DFT results

At the r2SCAN ΔSCF level, O at the S position in molybdenite (MoS₂) (space group P6₃/mmc) (2H polytype, at the measured lattice, charge 0, atom: Mo with 1 O at 2.07 Å and 5 S at 2.39 to 2.41 Å, 2.1 Å from the defect) (remark: such values missed their lab check, which had only other elements) shows a Mo 3d XPS chemical shift relative to the defect-free host of 0.24 eV, an initial-state component of the molybdenum 3d XPS chemical shift, referenced to the defect-free host of 0.25 eV and a ΔE_B(Mo 3d) due to final-state effects (vs. the pristine host) of -0.01 eV.